First-principles data

Q: What does optB88-vdW//rev-vdW-DF2 give for the reaction Al(CH3)2Cl* → Al(CH3)2* + Cl* on Al/Ni-terminated NiAl(110) precovered with 22.4 Ni per nm² (0.94 nm² cell) (remark: the same calculation in rev-vdW-DF2 missed its lab check on clean surfaces' barriers; the surface itself rearranges; the program warned about an electronic state; the layer rearranges into a higher form than its reference, and a lower one may exist)?
A: The activation barrier from the adsorbed reactant is 0.49 eV.

Task: estimate the r2SCAN+rVV10 result for a regular Hf-O bond near the interface of amorphous HfO$_{2}$ on monolayer WSe$_{2}$ (2.4 Å into the amorphous HfO2 from interface 1, total charge 0, reaction: Hf-O + HF → Hf-F + H-O) (remark: one path at one site in one model; not checked against measurements).
Answer: energy of the initial state relative to the neutral site alone and HF in the gas -0.75 eV, energy of the transition state relative to the neutral site alone and HF in the gas 0.31 eV and energy of the final state relative to the neutral site alone and HF in the gas -1.10 eV

Task: estimate the PBEsol (partly with r2SCAN force constants) + T-matrix and Boltzmann transport result for Er on Si's site in 4H-SiC (P63mc) (4H polytype, quasi-cubic (k) Si site, charge +1, 2 unpaired electrons, no free-carrier scattering, 1e20 defects/cm³, 300 K, relaxation-time approximation) (remark: the same calculation in r2SCAN missed its lab check on dopants that give free carriers; the defect's scattering is probably a little low; leaves out scattering by the defect's spin or reorientation; rough, as its electronic state depends on the k-points; sensitive to a small gap between the defect's levels).
Answer: phonon frequency (below which 50% of the heat is carried) 5.5 THz and phonon mean free path (below which 50% of the heat is carried) 110 nm

Q: What does r2SCAN+rVV10 give for Mg-Zr co-doped wurtzite Al$_{0.75}$Sc$_{0.25}$N with 8.33% Mg and 8.33% Zr on the cation sites (stress-free, one quasi-random Al28Sc12Zr4Mg4N48 cell, uniform polarization reversal through the layered hexagonal structure) (remark: this method missed its lab check; real films switch at far lower fields)?
A: The intrinsic coercive field from the path's steepest slope (forward) is 9.3 MV/cm and the intrinsic coercive field from the path's steepest slope (backward) is 8.1 MV/cm.

Task: estimate the HISS result for Nb replacing Hf adjacent to H at an interstitial site in baddeleyite-type HfO$_{2}$ (net spin 1 μB at charge +1 and 0 μB at charge 0, in a metastable form at charge +1).
Answer: mass-weighted displacement ΔQ between the charge states (+1/0) 4.60 amu^½ Å and largest displacement of an atom between the charge states (+1/0) 1.16 Å

Q: What does r²SCAN give for N at a substitutional site adjacent to S at a substitutional site in cubic C (Fd$\bar{3}$m) (in its lowest form at each charge)?
A: The relaxation volume (charge +2, Fermi level at the valence band top) is 9.0 Å³, the relaxation volume (charge +2, Fermi level at the conduction band bottom) is 10.7 Å³, the slope of the formation energy with tensile biaxial strain in the (001) plane (charge +2, Fermi level at the valence band top) is -454 meV/%, the slope of the formation energy with tensile strain under uniaxial stress along [110] (charge +2, Fermi level at the valence band top, minimum over orientations) is -285 meV/% and the slope of the formation energy with tensile strain under uniaxial stress along [110] (charge +2, Fermi level at the valence band top, maximum over orientations) is -163 meV/%.

Task: estimate the HSE result for C_O with added H near the a-Al$_{2}$O$_{3}$/a-InGaZnO$_{4}$ interface (6.3 Å into the amorphous InGaZnO4 from interface 2) (remark: one site in one model; shallow levels aren't counted; the passivant doesn't stay bonded at the defect; the defect moves or rebonds away from this site; its depth differs with its charge).
Answer: stable charge across the gap of amorphous InGaZnO4 7 e

Task: estimate the optB88-vdW on rev-vdW-DF2 geometries result for an ordered monolayer of the sulfonic acid C10H5F17O3S (R-SO3H → RSO3* + H*, R = 1H,1H,2H,2H-perfluorodecyl, H* on a surface anion) on unpassivated (10$\bar{1}$0) face of wurtzite ZnO (2.39 molecules per nm², 2 per cell) (remark: not checked against measurements).
Answer: reaction energy per molecule (from the uncoated surface and the gas, negative if favourable) -3.88 eV

Q: What does rev-vdW-DF2 give for the reaction Al(C2H5)3* + CuI* → Al(C2H5)3I* + Cu* on Al/Cu-terminated θ-CuAl2(101) (remark: this method puts whole depositions too far uphill)?
A: The reaction energy (each species adsorbed separately) is 0.31 eV.

Q: What does r²SCAN give for an O atom (bonded to 3 In and 1 Ga; 3.92 Å from the defect) at an O vacancy holding one H (charge -1; as H on metal; the missing O was bonded to 1 In, 1 Ga and 1 Zn; nearest metals In at 1.6 Å, Zn at 1.9 Å, Ga at 2.1 Å, Ga at 3.1 Å and Ga at 3.3 Å) in amorphous In-Ga-Zn oxide (In:Ga:Zn = 1:2:1) (remark: not checked against measurements; a learned potential made the glass; it may ionize in a larger cell; metals trap two of the electrons, and in HSE06 such forms are almost never as stable as charge +1; includes a lasting rearrangement of the glass; without the cell's charged background, about 0.2 eV higher per unit of positive charge; with the core hole its sign may differ)?
A: The initial-state O 1s binding-energy shift (relative to its element's mean in the defect-free film) is -0.01 eV and the initial-state O 1s binding-energy shift (relative to the same atom without the defect) is -0.01 eV.

Q: What does harmonic transition-state theory on optB88-vdW//rev-vdW-DF2 give for the reaction SiClI2* → SiI2* + Cl* on Si-terminated Mo5Si3(110) (remark: the same calculation in rev-vdW-DF2 missed its lab check on barriers)?
A: The log10 of the forward rate constant in s⁻¹ (200 °C) is 7.3, the log10 of the forward rate constant in s⁻¹ (300 °C) is 8.2, the log10 of the forward rate constant in s⁻¹ (400 °C) is 8.9 and the log10 of the backward rate constant in s⁻¹ (300 °C, per site at unit coverages) is 1.6.

Q: What does r2SCAN-D4//ωB97X-D3(BJ) give for the gas-phase dissociative electron attachment e⁻ + LaPhCl2 → LaPhCl + Cl⁻ (remark: not checked against measurements)?
A: The thermochemical threshold energy at 0 K is 1.73 eV.